orthorhombic Zr₅Nb₃Pd₂ (Amm2); WC; density of states within about 0.4 eV of the Fermi energy: 1.139 states/eV per atom